Calculated properties

| crystal | space group | method | bulk elastic modulus [GPa] | expt. |
|---|---|---|---|---|
| Be<sub>3</sub>Pr<sub>4</sub>Si<sub>3</sub>B<sub>6</sub> | Amm2, No. 38 | DFT-PBE | 111 | - |
| Mo<sub>2</sub>B<sub>4</sub>C | P6<sub>3</sub>/mmc, No. 194 | DFT-r2SCAN | 314 | - |
| Zn<sub>2</sub>Cu<sub>4</sub>Ru | R-3m, No. 166 | DFT-r2SCAN | 164 | - |
| TeO3 | R-3c | DFT-r2SCAN | 112 | - |
| NiSc<sub>2</sub>Si<sub>2</sub> | C2/m, No. 12 | DFT-r2SCAN | 125 | - |
| ThOTe (thorium oxytelluride) | P4/nmm, No. 129 | DFT-r2SCAN | 35 | - |
| wurtzite InSb | P63mc | r²SCAN+rVV10 | 46 | InSb (zincblende, F-43m): bulk modulus = 47.4 GPa |
| IrRh<sub>3</sub>Eu<sub>2</sub>As<sub>4</sub> | P-4m2, No. 115 | DFT-r2SCAN | 88 | - |
| GdNiAl4 | Cmcm | DFT-r2SCAN | 98 | - |
| Zn<sub>2</sub>PtSr | Cmcm, No. 63 | DFT-r2SCAN | 51 | - |
| Ti2Nb3 | C2/m | DFT-PBE | 139 | - |
| Hg<sub>2</sub>Lu | P6/mmm, No. 191 | DFT-r2SCAN | 78 | - |
| GdPtAs | P63/mmc | DFT-r2SCAN | 119 | - |
| VNiB | Pnma | DFT-PBE | 261 | - |
| NaRbO | R-3m, No. 166 | r²SCAN+rVV10 | 15 | - |
| Ga<sub>2</sub>Zn<sub>2</sub>PtGd | Cmcm, No. 63 | r²SCAN+rVV10 | 99 | - |